Q: What does HSE06 give for substitutional Ir on the Zn site (Ir_Zn) in OZn (charge +1, spin 1, about Cs symmetry, nucleus: Zn with 4 O at 1.96 to 1.99 Å, 3.19 Å from the atom with the most spin, mean of 2 alike)?
A: The eQV_zz/h (⁶⁷Zn) is 8.07 MHz, the asymmetry parameter η is 0.25, the net spin within the atom's Voronoi cell is 0.009 electrons, the s-orbital spin population in the atom's PAW sphere is -0.001 electrons, the p-projected spin magnetization within the atom's PAW sphere is -0.001 electrons and the d-orbital spin population in the atom's PAW sphere is 0.005 electrons.

Q: What does PBEsol on HSE06 geometries give for Se on Si's site next to Zn on Si's site in diamond cubic Si (Fd-3m) (charge +1, spin 1/2, about Cs symmetry, nucleus: Zn with 3 Si at 2.33 to 2.40 Å and 1 Se at 2.62 Å, part of the defect, 2.4 Å from the atom with the most spin) (remark: probably depends on the cell's size; the sign means little, as η is near 1)?
A: The eQV_zz/h (⁶⁷Zn) is -32.9 MHz.